DFT results

HfF4(100), reaction Hf* + 4 F* + Al(CH3)3(g) → Hf vacancy + HfF3(CH3)(g) + AlF(CH3)2(g) at a top Hf atom (originally bonded to 6 F), 1.52 nm² cell; RPBE//r2SCAN+rVV10 (remark: r2SCAN+rVV10 missed its lab check on which materials etch); overall reaction energy, normalised to the number of atoms removed: 0.94 eV
monoclinic zirconium dioxide, Ti-for-Zr substitution, charge +1, spin 1/2, about C1 symmetry, nucleus: Ti with 7 O at 1.86 to 2.29 Å, part of the defect, 2.07 Å from the atom with the most spin; r2SCAN on HSE06 geometries (remark: not checked against measurements; a lower, rearranged state exists); ⁴⁷Ti QCC: 16.2 MHz
Si–Si bond breaking by HF attack on SiH(SiH3)(OH)-SiH3 in water (cluster model for Si), 3 further explicit waters, etchant at 1 mol/L, associative path; LC-ωPBE-D3(BJ)/SMD//B3LYP-D4 (remark: this method missed its lab check; the change with temperature is unreliable); log10 of the reaction rate per bond in 1/s from the Eyring equation at 80 °C with 1 M etchant: -3.7
hafnium (Hf) [#194], 1/3[1-100](0001) slip, under 2% compressive biaxial strain in the plane; r2SCAN; magnitude of the slip displacement vector: 1.810 angstrom
Si3N4 on the polar faces of GaN, Ga atom (bonded to 3 N at 1.87 to 1.89 Å; 2.7 Å from the defect's centre; 1.1 Å into the GaN from the interface at the Ga face (0001) of GaN) at an N vacancy (charge +1; 1.5 Å into the amorphous Si3N4 from the interface at the Ga face (0001) of GaN) in a stack; r2SCAN ΔSCF on HSE06 geometries (remark: atoms' shifts narrowly missed their lab check; one small model of the interface; a bond of the stack has broken); Ga 2p core-level shift (CLS) referenced to the same atom in the defect-free cell: 0.74 eV
clean Mo(110), reaction [C2H5O]* + Mo(PhEt)2 → [C2H5O]Mo(PhEt)* + PhEt (Mo(PhEt)2 = bis(ethylbenzene)molybdenum) at a full inhibitor layer of ethanol (bound by EtOH → C2H5O* + ½ H2; 5.9 per nm²), 1.54 nm² cell, gas at 10 Pa; transition-state theory on r2SCAN+rVV10 (remark: not checked against measurements; from a constrained structure, not a true saddle; with estimated vibrations); log₁₀ of the Arrhenius prefactor for the surface reaction starting from the adsorbed state, in s⁻¹, at 250 °C: 12.5; log10 of the surface reaction rate constant relative to the adsorbed state, k in s⁻¹, T = 250 °C: -25.0
t-hafnia, C interstitial, with the pure elements as reservoirs; HSE06 (remark: a lower state may be missing; not checked against measurements); E_form (EF at midgap): 3.73 eV; thermodynamically stable charge state at EF = E_VBM + Eg/2: 4 e; defect formation energy at the valence band maximum (q = +4): -8.90 eV; defect formation energy at the valence band maximum (q = +2): -1.63 eV; defect formation energy at the valence band maximum (q = 0): 6.52 eV
gas-phase reaction Ir(allyl)(CO)3 → Ir(allyl)(CO)2 + CO; a collision-limit estimate on PBE0-D3(BJ) (remark: not checked against measurements); log10 of the upper limit to the high-pressure-limit rate constant (s⁻¹) at 200 °C: 8.4; log10 of the upper limit to the high-pressure-limit rate constant (s⁻¹) at 300 °C: 10.1; log10 of the upper limit to the high-pressure-limit rate constant (s⁻¹) at 400 °C: 11.2
diamond-cubic germanium [#227], substitutional Zn atom, charge -2, no free-carrier scattering, 1e20 defects/cm³; PBEsol (partly with r2SCAN force constants) + T-matrix and Boltzmann transport (remark: the same calculation in r2SCAN missed its lab check on dopants that give free carriers; the host's gap nearly or wholly closes in this functional; sensitive to a small gap between the defect's levels); lattice thermal conductivity at 300 K with defect scattering from the mass difference only: 49.8 W m-1 K-1; κL (300 K, defect IFC perturbation only): 37.5 W m-1 K-1
SiO2 on Si0.75Ge0.25(001) strained to Si, Si atom (bonded to 3 Si at 2.36 to 2.62 Å and 1 Ge at 2.41 Å; 2.2 Å from the defect's centre; 3.3 Å into the Si0.75Ge0.25 from the interface) at a Si vacancy (charge -2; 4.8 Å into the Si0.75Ge0.25 from the interface) in a stack; PBEsol ΔSCF on HSE06 geometries (remark: atoms' shifts narrowly missed their lab check; one small model of the interface; the alloy is an ordered stand-in; the frozen core made Si's shifts 12% too large in test molecules); ΔEB(Si 2p) with respect to the mean EB inside the Si0.75Ge0.25 without the defect: -0.82 eV; Si 2p initial-state shift with respect to the average binding energy in the interior of the Si0.75Ge0.25 without the defect: -0.67 eV; final-state contribution to the Si 2p binding-energy shift relative to the mean line inside defect-free Si0.75Ge0.25: -0.15 eV
isolated neutral Ru–Cd diatomic system, lowest electronic state found, head-on collision, by centre-of-mass energy; scalar-relativistic MP2 (remark: not checked against measurements); distance of closest approach r0 at E = 1000 eV: 0.700 angstrom; distance of closest approach r0 at E = 3000 eV: 0.502 angstrom
a-InGaZnO (In:Ga:Zn = 2:1:1), O atom (neighbours Ga at 1.90 Å (which has 4 O), In at 2.11 Å (4 O), In at 2.17 Å (5 O); 2.47 Å from the defect) at an O vacancy (charge +1; the missing O was bonded to 3 In and 1 Zn; nearest metals In at 2.1 Å, Zn at 2.2 Å, In at 2.2 Å, In at 2.6 Å and Ga at 3.3 Å); HSE06 on r2SCAN geometries (remark: not checked against measurements; a learned potential made the glass; it may ionize in a larger cell; this form is never the stable one in HSE06); ¹⁷O a_iso: -100 MHz; ¹⁷O hyperfine principal value (smallest in magnitude): -94.0 MHz; ¹⁷O hyperfine principal value (intermediate in magnitude): -95.0 MHz; largest-magnitude principal value of the ¹⁷O hyperfine tensor: -111 MHz
reaction ZnS⁻(g) → Zn(g) + S⁻(g); ωB97M-V//ωB97X-D3(BJ) (remark: not checked against measurements); dissociation energy at 0 K: 1.55 eV
tantalum nitride (TaN) [#187], substrate-free layer, 1.78 nm thick, parallel to the (10-10) plane, 14 atomic layers, unlike faces with the top one Ta-terminated, 300 K, current along [0001]; PBEsol + non-self-consistent spin-orbit coupling on rescaled r2SCAN geometries (remark: not checked against measurements); Sharvin conductance per width GSh/W at a Fermi-level offset of -0.2 eV: 9.37 G₀/nm; Sharvin conductance per width GSh/W at a Fermi-level offset of -0.1 eV: 9.33 G₀/nm; Sharvin conductance per width GSh/W at a Fermi-level offset of +0.1 eV: 5.35 G₀/nm; Sharvin conductance per width GSh/W at a Fermi-level offset of +0.2 eV: 4.49 G₀/nm
Ga4Cr [#229], r2SCAN structure; PBEsol; ρ₀λ product (constant mean free path approximation): 117 ×10⁻¹⁶ Ω m²
[Si(C2H3O2)2(OH)4]²⁻ anion in water, octahedral, singlet, ligand bound by 2 carboxyl O; ligand, in any protonation state: acetate; B3LYP-D4/C-PCM with 12 explicit outer waters; average distance from silicon to the coordinated carboxyl oxygen: 1.954 angstrom; average Si–OH bond length: 1.743 angstrom; number of solute–outer water hydrogen bonds with the solute as donor: 2; number of solute–outer water hydrogen bonds with the solute as acceptor: 8
amorphous Si3N4 with surface densities of 4.3 NH2 and 4.3 NH per nm², reaction N-H* + MoO2Cl2 → N-MoO2Cl* + HCl at a full inhibitor layer of 1,2,4-triazole (bound by triazole + NH2* → C2H2N3* + NH3; 3.4 per nm²), 1.16 nm² cell, gas at 10 Pa; transition-state theory on r2SCAN+rVV10 (remark: not checked against measurements; its edge-sharing tetrahedra may be unusually reactive; one patch of a glass that a learned potential made; other bonds change too; the slab has a lower form; with estimated vibrations); log10 of the reverse rate constant in s⁻¹ at 400 °C: 8.3; kB T² d ln k_des/dT for the gaseous product at 400 °C: 0.78 eV; log10 of the product desorption prefactor in s⁻¹ (400 °C): 15.5; log10 k_des (k_des in s⁻¹) for the gaseous product at 400 °C: 9.7
reaction Ru(EtCp)(dmpd)(g) + 19 O2(g) → Ru(s) + 14 CO2(g) + 10 H2O(g), dmpd: 2,4-dimethylpentadienyl; RPBE//rev-vdW-DF2 (remark: this method missed its lab check, putting depositions too far uphill); ΔEel for the reaction: -77.59 eV; ΔG_rxn (200 °C, each gas at 1 bar): -79.56 eV; ΔG_rxn (300 °C, each gas at 1 bar): -80.06 eV; ΔG_rxn (400 °C, each gas at 1 bar): -80.57 eV
Ti(C6H6)2(ads) on Al3Ti(110) with Al termination; rev-vdW-DF2 (remark: this method missed its lab check on binding energies); harmonic ΔG_ads at 200 °C, 10 Pa: 0.52 eV; harmonic ΔG_ads at 300 °C, 10 Pa: 0.78 eV; harmonic ΔG_ads at 400 °C, 10 Pa: 1.03 eV
α-aluminum oxide, Ge-for-Al substitution, charge -2, spin 1/2, about C3 symmetry; DD-PBE0 on HSE06 geometries (remark: this charge is never the stable one); integrated spin density summed over all Al sites: 0.08 electrons; integrated spin density summed over all Ge sites: 0.56 electrons; integrated spin density summed over all O sites: 0.36 electrons
ZrO2 (polar orthorhombic Pca2₁) doped with Sr on 3.12% of the cation sublattice and charge-balanced by vacancies on 1.56% of O sites, clamped to the polar phase's (001) plane at -1% biaxial strain, in its own lowest orientation, one quasi-random Zr31SrO63 cell; r2SCAN+rVV10; mean Bader net atomic charge on strontium: 1.59 e; mean Bader net atomic charge on zirconium: 2.68 e; mean Bader net atomic charge on oxygen: -1.35 e
anatase TiO2 with 1 Zn for Ti and 1 interstitial Zn in 8 formula units, lowest arrangement found, stress-free, space group P1, the ideal anatase cell's axes a ≤ b, single domain at 0 K and fixed strain; r2SCAN+rVV10 with PBEsol's Born charges and ε∞ (remark: this method missed its lab check; the cell is polar, so this may be a frozen ferroelectric's response); mean zero-frequency dielectric permittivity ε(0): 42.3; static dielectric tensor component εaa: 45.9; static relative permittivity along the b axis: 48.1; static εr along c: 32.9
aqueous cleavage of the Si-H bond of Si(SiH3)3-H (a cluster model of silicon) by HF2⁻ with NH4⁺, 3 further explicit waters, etchant at 1 mol/L, its parts already together, associative path; ωB97M-V/C-PCM//B3LYP-D4 (remark: this method missed its lab check); overall free-energy barrier ΔG‡ (25 °C, largest climb from the reactants or any earlier minimum): 94.4 kJ/mol; log10(k_Eyring/s⁻¹) per bond at 25 °C with 1 mol/L pre-associated etchant: -3.7
the gas-phase dissociation GeCl2(NH2)2⁻ → GeCl(NH2)2⁻ + Cl; ωB97M-V//ωB97X-D3(BJ) (remark: not checked against measurements); dissociation energy at 0 K: 2.56 eV
gas-phase oxidative addition of CH3CH2I to RhCl(CO) to form Rh(C2H5)ClI(CO); transition-state theory with Eckart tunneling on PW6B95-D3(BJ)//ωB97X-D3(BJ) (remark: the same calculation in ωB97M-V missed its lab check on rates; needs a change of spin, so may be far slower; overstated, as the saddle lies below the reactants; may be far slower at low pressure; backside and radical paths weren't searched); log10 of the high-pressure rate constant k∞ (cm³ molecule⁻¹ s⁻¹) on the singlet potential energy surface at T = 100 °C: -9.8; log10 of the high-pressure rate constant k∞ (cm³ molecule⁻¹ s⁻¹) on the singlet potential energy surface at T = 200 °C: -10.6; log10 of the high-pressure rate constant k∞ (cm³ molecule⁻¹ s⁻¹) on the singlet potential energy surface at T = 300 °C: -11.3; log10 of the high-pressure rate constant k∞ (cm³ molecule⁻¹ s⁻¹) on the singlet potential energy surface at T = 400 °C: -11.8
the gas-phase dissociative electron attachment e⁻ + CH2(SiMe3)2 → (CH3)3SiCHSi(CH3)3 + H⁻, parent molecule: bis(trimethylsilyl)methane; PBE0-D3(BJ)//ωB97X-D3(BJ) (remark: not checked against measurements); thermochemical threshold at 0 K: 3.46 eV
organosilicate glass (SiCOH) with two methyl groups to three Si (modelled as Si27C18O45H54), reaction Si-CH3 + H2 → Si-H + CH4 of one molecule with one Si-CH3 bond, at the bond with the lowest transition state found; rev-vdW-DF2 on r2SCAN+rVV10 geometries (remark: barely checked against measurements; the glass is a bond-switching model; probably about 0.2 eV too low, to judge by coupled cluster on molecules); energy barrier relative to the most stable pre-reaction complex at the bond: 2.81 eV
bare NiAl(110) surface, inhibitor layer of aniline (bound by aniline → C6H6N* + ½ H2), 0.92 nm² cell; optB88-vdW//r2SCAN+rVV10 (remark: r2SCAN+rVV10 missed its lab check on layers' densities and losses); saturation uptake per unit area, until sites run out or further molecules gain over 0.5 eV less than the first: 4.3 molecules per nm²
substrate-free brookite-type TiO2 film ((010) orientation, 7 cation layers), indexed on a 9.2 × 5.4 × 5.1 Å cell, bare; r2SCAN+rVV10 (remark: not checked against measurements; these methods wrongly put other TiO2 phases below rutile); excess energy over the rutile-type (P42/mnm) bulk crystal: 252.8 meV per cation; parent-crystal energy referenced to the bulk P42/mnm rutile phase: -15.8 meV per cation
gaseous CoF2(OH)⁻, anion of: difluoro(hydroxo)cobalt; ωB97M-V//ωB97X-D3(BJ); spin multiplicity of the ground state: 4
molybdenum phosphide (MoP) [#187], substrate-free layer, 3.08 nm thick, parallel to the (10-10) plane, 22 atomic layers, unlike faces with the top one P-terminated; PBEsol on rescaled r2SCAN geometries (remark: not checked against measurements); E − E_bulk per atom at 0 K: 0.140 eV per atom; excess energy normalized by the nominal surface area at 0 K: 2.43 J m⁻²
aqueous cleavage of the Si-N bond of SiH-NH at a corner of the cage Si4(NH)6, whose other corners bear H (a cluster model of silicon nitride) by water, 3 further explicit waters, in pure water, a second alternative to the lowest path found, associative path; ωB97M-V/SMD//B3LYP-D4 (remark: this method missed its lab check; ωB97M-V's Si-N barriers are far below those from measured etch rates); overall free-energy barrier ΔG‡ (25 °C, largest climb from the reactants or any earlier minimum): 85.2 kJ/mol